DFT results

crystal	system	method	remark	result
perovskite BaTiO3 with 2 Ba replaced by La and 2 Ti by Ga in a supercell of 8 formula units	single SQS, zero stress, space group Cm	DD-PBE0 on r2SCAN+rVV10 geometries	not checked against measurements	theoretical band gap 3.6 eV
Hf0.75Zr0.25O2:Ti (Pca2₁, Ti on 3.12% of cation sites)	all stresses relaxed to zero, one SQS model Hf23Zr8TiO64, homogeneous (not domain-wall) switching with polar and spacer layers swapped	HSE06 on r2SCAN+rVV10 geometries	another path to the same state is lower	theoretical band gap (at the transition state) 5.2 eV
vdW bilayer of In2S3 with α-In2Se3-type layers stacked AbBcA BaCcB and their four-coordinate sides pointing away from each other	P = 4 GPa along the layer normal, ABC notation starting at the bottom, uppercase for anion sites	r2SCAN+rVV10	not checked against measurements; a layer's own planes slip at some shifts, so it may keep its form only by symmetry	theoretical band gap 1.1 eV
Zn-doped polar orthorhombic ZrO2 (Pca2₁) with Zn on 3.12% of cation sites and charge-compensating vacancies on 1.56% of O sites	(001)-oriented film at -2% epitaxial strain, biaxial, one Zr31ZnO63 special quasirandom structure, uniform switching through the t-phase	HSE06 on r2SCAN+rVV10 geometries	-	theoretical band gap (at the transition state) 5.3 eV
beryllium and germanium co-doped GaN, rocksalt phase, at 8.33% and 8.33% of the cation sites, respectively	no applied stress, one SQS realization with cell contents Ga40Be4Ge4N48	HSE06 on r2SCAN+rVV10 geometries	this method missed its lab check	theoretical band gap (counting any defect levels) 2.1 eV
Mg-Zr co-doped wurtzite AlN with 8.33% Mg and 8.33% Zr on the cation sites	(0001) epitaxial film, +1% biaxial strain, alloy modeled by one Al40Mg4Zr4N48 SQS, polarization reversal of 48 formula units along the lowest path found without constraints	HSE06 on r2SCAN+rVV10 geometries	-	theoretical band gap (at the transition state) 3.5 eV
Y/W-codoped HfO2 in the antipolar Pbca phase, 12.5 cation% Y and 6.25 cation% W	no applied stress, one SQS realization with cell contents Hf26Y4W2O64	HSE06 on r2SCAN+rVV10 geometries	not checked against measurements	theoretical band gap (counting any defect levels) 3.8 eV
(La + V)-doped rutile TiO2 (16-f.u. cell, Ti sites substituted with 1 La and 1 V)	most favorable arrangement found, P1 symmetry, no external stress	HSE06 on r2SCAN+rVV10 geometries	not checked against measurements; the rutile cell is partly reconstructed; the rutile cell can't hold a distortion that may lower it	theoretical band gap 3.2 eV
AbbA BccB stacking configuration of a parallel GaSe bilayer	P = 4 GPa along the layer normal, ABC notation starting at the bottom, uppercase for anion sites	HSE06 on r2SCAN+rVV10 geometries	not checked against measurements	theoretical band gap 2.2 eV
parallel bilayer of H-WTe2 on GaS in AbbA CaC stacking	registry given bottom first, anions in caps, strained to a shared lattice constant a	DFT (LDA)	not checked against measurements	theoretical band gap 1.1 eV
monoclinic (P21/c) ZrO2 with La on 6.25% of the cation sites, Sc on 6.25% of the cation sites and compensating vacancies on 3.12% of the O sites	stress-free, one quasi-random Zr28La2Sc2O62 cell	DFT-HSE06	not checked against measurements	theoretical band gap (counting any defect levels) 5.3 eV
one-layer AlInSeTe2 sheet isostructural with α-In2Se3, atomic layers Te-Al-Se-In-Te counted from the bottom	optimized from a polar initial structure, lower metal tetrahedrally and upper metal octahedrally coordinated	DFT-PBEsol	not checked against measurements	theoretical band gap 0.7 eV
Hf0.75Zr0.25O2:Ge (Pca2₁, Ge on 6.25% of cation sites)	σ = 0, Hf23Zr7Ge2O64 SQS (one configuration), lowest path found for P reversal of 32 f.u., no constraint on the path	HSE06 on r2SCAN+rVV10 geometries	-	theoretical band gap (at the transition state) 5.8 eV
(111) superlattice composed of the perovskites SrTiO3 and BaZrO3	m = 2 and n = 2 cation layers, stress σ = 0, P1	HSE06 on r2SCAN+rVV10 geometries	not checked against measurements	theoretical band gap 3.9 eV
polar orthorhombic (Pca21) HfO2 with Er on 6.25% of the cation sites and compensating vacancies on 1.56% of the O sites	clamped to the polar phase's (111) plane at -2% biaxial strain, in its own lowest orientation, one quasi-random Hf30Er2O63 cell	HSE06 on r2SCAN+rVV10 geometries	not checked against measurements; 4f levels left out	theoretical band gap (counting any defect levels) 4.9 eV
antiparallel bilayer CaBr2 (CdI2 structure) in AbC AcB stacking	atomic planes listed from the bottom, A/B/C for anions and a/b/c for cations	HSE06 on r2SCAN+rVV10 geometries	not checked against measurements	theoretical band gap 6.1 eV
bilayer of SnSSe (S-Sn-Se from the bottom) in AbC BaC stacking	atomic planes listed from the bottom, A/B/C for anions and a/b/c for cations	HSE06 on r2SCAN+rVV10 geometries	not checked against measurements	theoretical band gap 1.5 eV
La-doped polar orthorhombic HfO2 (Pca2₁) with La on 6.25% of cation sites and charge-compensating vacancies on 1.56% of O sites	(001) epitaxial film, +2% biaxial strain, alloy modeled by one Hf30La2O63 SQS, polarization reversal of 32 formula units along the lowest path found without constraints	HSE06 on r2SCAN+rVV10 geometries	-	theoretical band gap (at the transition state) 5.2 eV
antipolar orthorhombic (Pbca) ZrO2 with Ba on 6.25% of the cation sites and compensating vacancies on 3.12% of the O sites	clamped to the polar phase's (001) plane at +2% biaxial strain, in its own lowest orientation, one quasi-random Zr30Ba2O62 cell	DFT-r2SCAN	not checked against measurements	theoretical band gap (counting any defect levels) 4.2 eV
aluminum-doped HfO2, antipolar orthorhombic phase (Pbca), 12.5% of cation sites doped, 3.12% of oxygen sites vacant as compensation	ε_xx = ε_yy = -2% referred to the polar phase's (111) plane, this phase's own lowest-energy orientation, one SQS realization, Hf28Al4O62	r2SCAN+rVV10	not checked against measurements	theoretical band gap (counting any defect levels) 4.5 eV
AlN in the flat-layer P6_3/mmc-type hexagonal structure (planarity imposed), cation sites 6.25% occupied by Zr and 2.08% vacant for charge neutrality	on a wurtzite-phase (0001) template at -3% epitaxial strain, single quasirandom Al44Zr3N48 supercell	DFT-PBEsol	the same calculation in HSE06 missed its lab check	theoretical band gap (counting any defect levels) 2.4 eV
perovskite CaTiO3 supercell of 8 formula units with 1 Ti replaced by In and another 1 by Ta	most favorable arrangement found, P1 symmetry, no external stress	HSE06 on r2SCAN+rVV10 geometries	not checked against measurements	theoretical band gap 3.8 eV
rock-salt MgO with 2 Sc for Mg and 2 N for O in 16 formula units	lowest arrangement found, stress-free, space group Fmmm	HSE06 on r2SCAN+rVV10 geometries	not checked against measurements	theoretical band gap 5.5 eV
Cd-substituted ZnO in the layered hexagonal phase, kept flat, with Cd at 8.33% cation-site occupancy	on a wurtzite-phase (0001) template at +2% epitaxial strain, single quasirandom Zn44Cd4O48 supercell	HSE06 on r2SCAN+rVV10 geometries	this method missed its lab check	theoretical band gap (counting any defect levels) 2.6 eV